Computed values

Sc$_2$Pt$_2$InAl$_3$ (Cm) / DFT-r2SCAN / average atomic basin volume of scandium from Bader analysis 11.8 Å^3 / average atomic basin volume of platinum from Bader analysis 33.1 Å^3 / average atomic basin volume of indium from Bader analysis 22.9 Å^3 / average atomic basin volume of aluminum from Bader analysis 10.6 Å^3
TeF$_4$ (C2/c) / r2SCAN+rVV10 / formation energy per atom -2.22 eV per atom [lab value: TeF4 (P212121): formation enthalpy = -1032.2 kJ/mol (298 K)]
Zr$_2$Fe$_2$Zn (Immm) / DFT-r2SCAN / slope of ln(magnetic moment) vs. ln(volume) 1.63 / hydrostatic bulk modulus 117 GPa
La$_3$Pt$_4$As$_4$ (Immm) / DFT-r2SCAN / D(E$_F$) with spin-orbit interaction 0.38 per eV per atom
V$_4$Cr$_3$Ir (P4/mmm) / DFT-r2SCAN / ρλ figure of merit along the worst transport axis 18.0 ×10⁻¹⁶ Ω m² / transport spin polarisation -30 %
C$_{16}$H$_8$O$_8$Th (C2/c) / r2SCAN+rVV10 / band gap pressure coefficient -32.2 meV/GPa / theoretical ∂E$_g$/∂(ln V) 0.58 eV / theoretical volume deformation potential of the minimum direct band gap 0.58 eV / hydrostatic bulk modulus 18.1 GPa
LaPd2Au3 (Imm2) / DFT-r2SCAN / La 5d partial density of states at the Fermi level per eV per La atom 0.22 / La 4f partial density of states at the Fermi level per eV per La atom 0.038 / Pd 4d partial density of states at the Fermi level per eV per Pd atom 0.094 / Au 5d partial density of states at the Fermi level per eV per Au atom 0.030
Y$_5$P$_4$Te (Immm) / DFT-r2SCAN / stiffness matrix element C$_{11}$ 163 GPa / stiffness matrix element C$_{12}$ 27.5 GPa / stiffness matrix element C$_{13}$ 66.8 GPa / stiffness matrix element C$_{22}$ 198 GPa / stiffness matrix element C$_{23}$ 26.8 GPa / stiffness matrix element C$_{33}$ 161 GPa
SrZnAl3 (I4mm) / DFT-r2SCAN / formation energy per atom -0.32 eV per atom
(NH$_4$)$_2$S$_2$O$_5$ (Pnma) / r2SCAN+rVV10 / m$_e$*[010] 2.6 m_0 / a-axis electron effective mass 3.3 m_0 / effective electron mass in the c direction 13 m_0
Mn$_4$B$_3$ (Pnma) / DFT-r2SCAN / number of 3d electrons per manganese atom in filled states 5.8 / occupied Mn 3d band center relative to the Fermi level -2.50 eV / number of 2p electrons per boron atom in filled states 2.7 / occupied B 2p band center relative to the Fermi level -4.66 eV
Y$_2$MgIrO$_6$ (R3) / DFT-r2SCAN / mean Ir spin magnetic moment including the spin polarization it induces 0.96 Bohr magnetons
Ac3Ga6O14 (P321) / DFT-r2SCAN / saturation magnetisation μ_0M_s 0.037 T / P(E$_F$) -100 %
Cs2Zn3GeAs4 (C222) / DFT-HSE06 / theoretical direct gap E$_g$^dir 0.20 eV / theoretical band gap with SOC 0.08 eV / theoretical smallest direct gap including spin–orbit coupling (SOC) 0.08 eV
MgMn$_2$Te$_4$ (Fd$\bar{3}$m) / r2SCAN+rVV10 / d$_{NN}$(Mg–Te) 2.75 Å / d$_{NN}$(Mn–Te) 2.81 Å
RbCaBi (P4/nmm) / r2SCAN shifted to the HSE06 gap with spin–orbit coupling / theoretical offset of the absorption onset above the band gap 0.15 eV / direct absorption edge (α = 10 μm⁻¹) 2.02 eV / optical absorption coefficient for vertical transitions at a wavelength of 589 nm 12 per μm / ideal solar cell efficiency for a 0.5 μm thick absorber with direct absorption only 28.4 %
Rb$_5$BrCl$_4$ (C2/m) / r2SCAN+rVV10 / average electron effective mass 0.42 m_0
FePt$_3$ (P6$_3$/mmc) / DFT-r2SCAN / absolute value of the spin moment μ$_S$ at the Fe site (SOC included) 3.54 Bohr magnetons / absolute value of the spin moment μ$_S$ at the Pt site (SOC included) 0.48 Bohr magnetons / total spin moment M$_{spin}$ with spin–orbit coupling (SOC) 4.83 μB per formula unit
Li2AcUF8 (I-4) / DFT-HSE06 / theoretical bandgap 2.91 eV
Mg$_{14}$CrVO$_{16}$ (P4/mmm) / r2SCAN+U / absolute value of the nuclear quadrupole coupling constant of vanadium 1.95 MHz / highest-frequency V NQR line 0.419 MHz
KSeO$_2$Cl (P2$_1$/m) / DFT-r2SCAN / mean atoms-in-molecules (AIM) charge on K 0.90 e / mean atoms-in-molecules (AIM) charge on Se 1.85 e / mean atoms-in-molecules (AIM) charge on Cl -0.59 e / mean atoms-in-molecules (AIM) charge on O -1.08 e
RbSr$_4$(BO$_3$)$_3$ (Ama2) / DFT-r2SCAN / V$_{zz}$(Rb) -4.63 ×10²¹ V/m² / electric field gradient asymmetry η at the rubidium nucleus 0.61 / absolute value of the nuclear quadrupole coupling constant of rubidium 14.9 MHz / highest-frequency Rb NQR line 7.92 MHz
KZnAsTe$_3$ (P2$_1$/m) / r2SCAN+rVV10 / d$_{NN}$(Zn–Te) 2.64 Å / d$_{NN}$(As–Te) 2.65 Å / d$_{NN}$(K–Te) 3.56 Å
YTi$_3$Bi$_4$ (Fmmm) / DFT-r2SCAN / stiffness matrix element C$_{44}$ 52.1 GPa / stiffness matrix element C$_{55}$ 43.3 GPa / stiffness matrix element C$_{66}$ 54.9 GPa